Task: estimate the ωB97M-V//r2SCAN+rVV10 result for the reaction Ni* + GaCl3(g) → [1 Ga in Ni's place, with 1 Cl adsorbed]* + NiCl2(g) at a top Ni atom (originally bonded to 5 O) on adsorbate-free NiO(100) (in-plane supercell area: 1.38 nm2) (remark: not checked against measurements).
Answer: conversion reaction energy -0.04 eV

Q: What does RPBE//r2SCAN+rVV10 give for the reaction Ca* + SiF4(g) → [1 Si in Ca's place, with 2 F adsorbed]* + CaF2(g) at a top Ca atom (originally bonded to 5 O) on adsorbate-free CaO(100) (in-plane supercell area: 1.37 nm2) (remark: not checked against measurements)?
A: The conversion reaction energy is 0.10 eV.